Simulation summary

Q: What does SevenNet-l3i5 (machine-learned potential) give for orthorhombic CaS₂ (space group Cmcm, #63)?
A: The enthalpy of formation is -1.30 eV atom⁻¹.

Q: What does DFT-HSE06 give for trigonal ordered ScAl₀.₅Ga₀.₅WO₆ (space group P3̄, #147)?
A: The enthalpy of formation is -2.56 eV atom⁻¹.